{"compound": "AuCu3Sr2Sb4", "space_group": "P-4m2", "method": "r2SCAN", "imaginary part of the interband dielectric function at 3 eV": 14, "imaginary part of the interband dielectric function at 5 eV": 6.9}
{"compound": "RuLaAsF", "space_group": "P4/nmm", "method": "r2SCAN", "g(EF) [per eV per atom]": 0.61}
{"compound": "Al8Cu4Sr", "space_group": "I4/mmm", "method": "r2SCAN", "Vzz(Sr) [×10²¹ V/m²]": 0.76, "electric field gradient asymmetry η at the strontium nucleus": 0.00, "Sr quadrupolar coupling constant CQ (absolute value) [MHz]": 5.60, "highest NQR transition frequency for Sr [MHz]": 0.933, "Vzz(Cu) [×10²¹ V/m²]": -2.08, "electric field gradient asymmetry η at the copper nucleus": 0.70}
{"compound": "Ni2HgK3F9", "space_group": "P-3m1", "method": "r2SCAN+U", "nearest-neighbour bond length d(Ni–F) [Å]": 1.98, "nearest-neighbour bond length d(Hg–F) [Å]": 2.26, "nearest-neighbour bond length d(K–F) [Å]": 2.87}
{"compound": "Bi2ZnRb2Cs2", "space_group": "R-3m", "method": "r2SCAN shifted to the HSE06 gap+SOC", "long-wavelength index of refraction": 2.51, "high-frequency relative permittivity": 6.32, "index of refraction n for 589 nm light": 2.89, "static electronic birefringence": 0.616, "birefringence at 589 nm": 0.870, "direct-transition absorption onset at α = 1 × 10⁴ cm⁻¹ [eV]": 1.39}
{"compound": "Rh6Mn5As", "space_group": "Immm", "method": "r2SCAN", "V/N [Å³/atom]": 13.9}
{"compound": "ordered In0.5Ga0.5Br2", "space_group": "P2/c", "method": "r2SCAN+rVV10", "DOS effective mass md* of the conduction band [m0]": 1.1, "conduction-band effective DOS at 300 K [per cm³]": 2.8e+19, "energy distance from the lowest conduction band to the next [eV]": 0.07, "mh [m0]": 2.1, "density of states effective mass of holes [m0]": 2.1, "effective density of states for holes at T = 300 K [per cm³]": 7.6e+19}
{"compound": "Ga2Mg4Sr", "space_group": "Cmmm", "method": "r2SCAN", "ΔEf [eV atom⁻¹]": -0.27}
{"compound": "AlScY", "space_group": "P-62m", "method": "r2SCAN", "product of resistivity and electron mean free path along the least favourable axis [×10⁻¹⁶ Ω m²]": 117, "spin polarization of the current [%]": 41}
{"compound": "CsAg2AuBr8", "space_group": "P-1", "method": "r2SCAN+rVV10", "average Bader volume of Cs [Å³]": 42.3, "average Bader volume of Ag [Å³]": 22.6, "average Bader volume of Au [Å³]": 21.3, "average Bader volume of Br [Å³]": 33.5}
{"compound": "PaFr2Po3", "space_group": "C2/m", "method": "r2SCAN+rVV10", "V/N [Å³/atom]": 48.4}
{"compound": "NbNa2O3F", "space_group": "P4/nmm", "method": "r2SCAN shifted to the HSE06 gap", "long-wavelength index of refraction": 1.84, "high-frequency relative permittivity": 3.38, "index of refraction n for 589 nm light": 1.89, "static electronic birefringence": 0.090, "birefringence at 589 nm": 0.113, "Abbe value": 24}